{"formula": "amorphous indium gallium oxide with an atomic In:Ga ratio of 1:2", "case": "O atom (bonded to 1 In and 2 Ga; 3.01 Å from the defect) at an O vacancy holding two H (charge +2; as one H on metal and a hydroxyl; the missing O was bonded to 2 In and 1 Ga; nearest metals Ga at 1.9 Å, In at 2.7 Å, Ga at 3.0 Å, Ga at 3.2 Å and In at 3.4 Å)", "xc": "HSE06 on r²SCAN geometries", "remark": "such values missed their lab check; a learned potential made the glass", "nuclear quadrupole coupling constant C_Q of ¹⁷O [MHz]": 5.15}
{"formula": "AlF₃", "case": "aluminum recoil atom, 176-atom α-AlF₃ supercell at 0 K, 6-fold F-coordinated recoil atom, v ∥ [-0.73 1 -0.27 0.68], 43° to the nearest bond, b = 0.8 Å for the F atom 3.6 Å ahead, one trajectory, T_recoil = 29.7 eV", "xc": "HSE06 on r²SCAN geometries", "remark": "not checked against measurements", "stored energy E_stored of the displacement damage after structural relaxation [eV]": 6.55}
{"formula": "baddeleyite-type HfO₂", "case": "W_Hf–V_Hf pair, charge -3, spin 1/2, about C1 symmetry, nucleus: Hf with 7 O at 1.92 to 2.32 Å, 3.98 Å from the atom with the most spin", "xc": "PBEsol on HSE06 geometries", "remark": "hardly checked against measurements for such a metal; the isotropic part lacks core polarization", "isotropic hyperfine coupling constant of ¹⁷⁷Hf [MHz]": 5.42, "¹⁷⁷Hf anisotropic hyperfine parameter b (A∥ = a + 2b) [MHz]": 0.40}
{"formula": "ZnGaInO₄", "case": "oxygen recoil atom, layered, Ga/Zn-ordered structure, axes b < a < c, bonded to 2 Ga and 2 Zn, 182-atom cell at 0 K, kicked about 3° off [010], 33° from pointing at a bonded neighbour, on a line that passes 0.2 Å from the O atom 3.3 Å ahead, one trajectory after a recoil of 17.2 eV", "xc": "HSE06 on r²SCAN geometries", "remark": "not checked against measurements; may be off, as a trajectory didn't conserve energy well; may depend on the k-points and the cell's size", "highest potential energy of any trajectory frame, referenced to the ideal crystal [eV]": 13.44}
{"formula": "zinc-blende BAs", "case": "Wᵢ, neutral charge state, defect density 1×10²⁰ cm⁻³", "xc": "HSE06 (partly with r²SCAN force constants) + T-matrix and Boltzmann transport", "remark": "the same calculation in r2SCAN missed its lab check; from a small supercell, whose images affect the defect strongly", "lattice thermal conductivity (LTC) at T = 200 K [W/m·K]": 98.1, "lattice thermal conductivity (LTC) at T = 400 K [W/m·K]": 63.9, "lattice thermal conductivity (LTC) at T = 600 K [W/m·K]": 52.2}
{"formula": "polar orthorhombic (Pca21) HfO2 with Ho on 6.25% of the cation sites and compensating vacancies on 1.56% of the O sites", "case": "stress-free, one quasi-random Hf30Ho2O63 cell, uniform polarization reversal with the polar and spacer layers swapping roles", "xc": "r²SCAN+rVV10", "remark": "another path to the same state is lower; 4f levels left out", "cell volume per cation at the saddle point [Å³]": 35.58, "computed band gap Eg (at the transition state) [eV]": 3.98}
{"formula": "rock-salt TaC", "case": "Ru_Ta", "xc": "RPBE", "remark": "not checked against measurements", "elastic dipole P, with Pij = P δij (positive for expansion of the host) [eV]": -3.0}
{"formula": "fragmentation of the vapor-phase ScCl₃(py) complex on electron capture into a ScCl₃⁻ ion and a pyridine molecule", "case": "py: pyridine", "xc": "ωB97M-V//ωB97X-D3(BJ)", "remark": "not checked against measurements", "thermodynamic threshold energy at 0 K [eV]": -0.21}
{"formula": "amorphous gallium zinc oxide with an atomic Ga:Zn ratio of 2:1", "case": "Zn atom (with a share of the trapped electrons; neighbours O at 1.91, 2.00 and 2.35 Å; nearest metal Zn at 2.31 Å; 2.58 Å from the defect) at interstitial H (charge -1; as a hydroxyl; nearest metals Ga at 2.5 Å, Zn at 2.5 Å, Zn at 2.5 Å, Zn at 2.6 Å and Ga at 2.7 Å)", "xc": "r²SCAN", "remark": "a learned potential made the glass; metals trap two of the electrons; includes a lasting rearrangement of the glass", "excess s-electron population in the atomic sphere over that of the same atom in the absence of the defect": 0.12}
{"formula": "the reaction SiHI2* → SiI2* + H* on Si-terminated Mo3Si(110) precovered with 11.8 Si per nm²", "case": "1.35 nm² cell", "xc": "optB88-vdW//rev-vdW-DF2", "remark": "the same calculation in rev-vdW-DF2 missed its lab check on clean surfaces' barriers; the surface itself rearranges; an adsorbed state may be short-lived", "reverse activation barrier from the separately adsorbed products [eV]": 1.02}
{"formula": "O-covered Ir(111) (0.25 ML, fcc sites, 2×2)", "case": "surface Ir atom (bonded to 9 Ir, and to N of the adsorbate; 1.1 Å below the adsorbate-free surface's top heavy atom) beside intact adsorbed HNEt2, adsorbate coverage of 0.98 per nm²", "xc": "r²SCAN+rVV10", "d_min(Ir–Ir) [Å]": 2.72, "maximum Ir–Ir bond length [Å]": 2.80, "substrate–adsorbate bond distance d(Ir–N) [Å]": 2.23}
{"formula": "N2H4 adsorbed on Mo(321) precovered with 3.0 (CH3)3CN per nm²", "case": "1.67 nm² cell", "xc": "r²SCAN+rVV10//rev-vdW-DF2", "remark": "the same calculation in rev-vdW-DF2 missed its lab check on clean surfaces; the layer has a lower arrangement that the search missed; the search may have missed a lower arrangement of the layer; the clean surface's cell may differ in width", "change in adsorption energy relative to the clean surface (positive = weaker binding) [eV]": 0.26}
{"formula": "α-cristobalite SiO2(101) with 4.9 single silanols per nm²", "case": "reaction O-InEt2* + NH3 → O-InEt(NH2)* + C2H6 (co-reactant's ligand exchange; following O-H* + InEt3 → O-InEt2* + C2H6; the grafted In is bonded to one O and one OH of the surface), 1.63 nm² cell", "xc": "HSE06-D3(BJ)//r²SCAN+rVV10 with a ωB97M-V cluster correction", "remark": "r2SCAN+rVV10 missed its lab check on barriers; a lower path may exist", "E(TS) − E(adsorbed reactants) [eV]": 1.29, "ETS relative to the separated reactants [eV]": 0.49, "reverse barrier height measured from the adsorbed product state [eV]": 1.29}
{"formula": "gas-phase ion-pair formation e⁻ + NiCl2(tmeda) → NiCl2⁻ + tmeda⁺ + e⁻", "case": "tmeda: tetramethylethylenediamine", "xc": "r²SCAN-D4//ωB97X-D3(BJ)", "remark": "not checked against measurements", "thermodynamic threshold energy at 0 K [eV]": 6.28}
{"formula": "wurtzite AlN", "case": "Be_Al–Be_Al pair, Q = -1, S = 1/2, point group ~Cs", "xc": "PBEsol on HSE06 geometries", "N↑ − N↓ summed over all Al atoms [electrons]": 0.03, "N↑ − N↓ summed over all Be atoms [electrons]": 0.01, "N↑ − N↓ summed over all N atoms [electrons]": 0.96}
{"formula": "amorphous Al2O3 between TaN(001) electrodes with 4.8 more O per nm²", "case": "O atom (bonded to 1 Si at 1.72 Å and 2 Al at 1.84 Å; bonded to the added Si; 3.9 Å into the amorphous Al2O3 from the electrode's outer plane) at Si on Al's site (2.9 Å into the amorphous Al2O3 from the electrode's outer plane) in a stack", "xc": "r²SCAN", "remark": "one small model of the interface; the stack has a lower, rebuilt form", "net atomic charge of O from Bader analysis of the ground state [e]": -1.73, "on-site electron population difference, core-hole state minus ground state, in bands within ~1 eV of EF": 0.00}